DFT results

We ran rev-vdW-DF2 on OH adsorbed on Mo(110) with a precoverage of 7.1 CO nm⁻² (cell cross-section 1.12 nm^2) and found that its net charge of the adsorbed species by Bader analysis is -0.57 e, its work function shift upon adsorption is -0.28 eV and its highest adsorbate normal-mode frequency (harmonic approximation) is 3541 cm⁻¹. We ran rev-vdW-DF2 on H2 adsorbed on Ir(111) precovered with 7.8 NH per nm² (1.03 nm² cell) (remark: the layer rearranges into a lower form than its reference) and found that its net charge of the adsorbed species by Bader analysis is -0.02 e, its work function shift upon adsorption is 0.05 eV and its highest adsorbate normal-mode frequency (harmonic approximation) is 4174 cm⁻¹. When Rh(EtCp)(cod) adsorbed on Rh(211) precovered with 11.2 H per nm² (1.78 nm² cell, cod: 1,5-cyclooctadiene) is calculated with rev-vdW-DF2 (remark: an adsorbate's ring lies on the surface, and has nearly left its metal), the net charge of the adsorbed species by Bader analysis is 0.25 e, the work function shift upon adsorption is -1.34 eV and the highest adsorbate normal-mode frequency (harmonic approximation) is 3100 cm⁻¹. We ran rev-vdW-DF2 on SiH<sub>2</sub>I<sub>2</sub> on Si-terminated tetragonal MoSi<sub>2</sub>(112) with 1.8 C<sub>6</sub>H<sub>6</sub> nm⁻² preadsorbed (cell cross-section 1.65 nm^2) and found that its net charge of the adsorbed species by Bader analysis is 0.01 e, its work function shift upon adsorption is -0.03 eV and its highest adsorbate normal-mode frequency (harmonic approximation) is 2180 cm⁻¹. When trisilylamine adsorbed on bare GaAs(110) (coverage 0.74 per nm², intact) is calculated with r2SCAN+rVV10, the net charge of the adsorbed species by Bader partitioning is 0.02 e and the E<sub>vac</sub>(after adsorption) − E<sub>vac</sub>(before adsorption) is -0.49 eV. We ran r2SCAN+rVV10 on MgCp2 adsorbed on Si(111), with one Cl on each top Si atom (associative (non-dissociative) adsorption at 0.87 nm⁻²) and found that its net charge of the adsorbed species by Bader partitioning is 0.02 e and its E<sub>vac</sub>(after adsorption) − E<sub>vac</sub>(before adsorption) is -0.04 eV. We ran rev-vdW-DF2 on adsorbed MoO<sub>2</sub>Br<sub>2</sub> on the Si-terminated (110) surface of Mo<sub>3</sub>Si at a preadsorbed Si coverage of 17.7 atoms nm⁻² (cell cross-section 1.35 nm^2) (remark: the surface itself rearranges; an adsorbed state may be short-lived; the search may have missed a lower arrangement of the layer) and found that its net charge of the adsorbed species by Bader analysis is -2.30 e, its work function shift upon adsorption is 0.43 eV and its highest adsorbate normal-mode frequency (harmonic approximation) is 671 cm⁻¹. We ran r2SCAN+rVV10 on N<sub>2</sub>O on chlorinated rutile TiO<sub>2</sub>(110) (2.6 terminal Cl and 2.6 bridging Cl per nm²) (associative (non-dissociative) adsorption at 0.87 nm⁻²) and found that its net charge of the adsorbed species by Bader partitioning is 0.02 e and its E<sub>vac</sub>(after adsorption) − E<sub>vac</sub>(before adsorption) is -0.23 eV. When Al(CH3CH(CH2)CH3)3 adsorbed on Al-terminated RuAl(100) precovered with 3.7 Cl per nm² (cell cross-section 1.61 nm^2) is calculated with rev-vdW-DF2, the net charge of the adsorbed species by Bader analysis is -0.34 e, the work function shift upon adsorption is -0.68 eV and the highest adsorbate normal-mode frequency (harmonic approximation) is 3042 cm⁻¹. We ran r2SCAN+rVV10 on RuO4 adsorbed on fluorinated bixbyite Y2O3(111), with 3.1 bridging F per nm² (coverage 0.52 per nm², intact) and found that its net charge of the adsorbed species by Bader partitioning is -0.32 e and its E<sub>vac</sub>(after adsorption) − E<sub>vac</sub>(before adsorption) is 0.27 eV. When hexafluorobutadiene adsorbed on hydroxylated wurtzite ZnO(0001), with 5.6 bridging OH per nm² (associative (non-dissociative) adsorption at 0.92 nm⁻²) is calculated with r2SCAN+rVV10 (remark: the slab has an unscreened polarization field; a bond of the surface opens), the net charge of the adsorbed species by Bader partitioning is -0.16 e and the E<sub>vac</sub>(after adsorption) − E<sub>vac</sub>(before adsorption) is 1.79 eV. We ran rev-vdW-DF2 on adsorbed N<sub>2</sub> on the Si-terminated (10-12) surface of NbSi<sub>2</sub> at a preadsorbed Si coverage of 15.6 atoms nm⁻² (cell cross-section 1.53 nm^2) (remark: the surface itself rearranges; the layer rearranges into a lower form than its reference; an adsorbed state may be short-lived; the layer has a lower arrangement that the search missed; the layer is metastable) and found that its net charge of the adsorbed species by Bader analysis is -0.04 e, its work function shift upon adsorption is 0.03 eV and its highest adsorbate normal-mode frequency (harmonic approximation) is 2333 cm⁻¹. When adsorbed RuOF<sub>4</sub> on Ru(0001) with preadsorbed Si at 11.8 atoms/nm² (cell cross-section 1.02 nm^2) is calculated with rev-vdW-DF2 (remark: the surface itself rearranges; an adsorbed state may be short-lived; it may split as it lands; the layer has a lower arrangement that the search missed), the net charge of the adsorbed species by Bader analysis is -3.43 e, the work function shift upon adsorption is 0.96 eV and the highest adsorbate normal-mode frequency (harmonic approximation) is 743 cm⁻¹. When Hf(NMe2)4 adsorbed on fluorinated MgO(111), with 13.1 bridging F per nm² (coverage 1.09 per nm², intact) is calculated with r2SCAN+rVV10 (remark: a dense layer's value rather than a lone molecule's), the net charge of the adsorbed species by Bader partitioning is 0.05 e and the E<sub>vac</sub>(after adsorption) − E<sub>vac</sub>(before adsorption) is 0.01 eV. When H<sub>2</sub> adsorbed on (110)-oriented, Al/Ir-terminated IrAl after prior adsorption of 7.8 Cl atoms per nm² (cell cross-section 1.02 nm^2) is calculated with rev-vdW-DF2, the net charge of the adsorbed species by Bader analysis is 0.00 e, the work function shift upon adsorption is 0.00 eV and the highest adsorbate normal-mode frequency (harmonic approximation) is 4282 cm⁻¹. We ran rev-vdW-DF2 on adsorbed TaCl<sub>5</sub> on the Si-terminated (10-12) surface of TaSi<sub>2</sub> at a preadsorbed Si coverage of 11.8 atoms nm⁻² (cell cross-section 1.53 nm^2) (remark: a ligand has nearly left the adsorbed molecule) and found that its net charge of the adsorbed species by Bader analysis is -0.55 e, its work function shift upon adsorption is 0.09 eV and its highest adsorbate normal-mode frequency (harmonic approximation) is 379 cm⁻¹.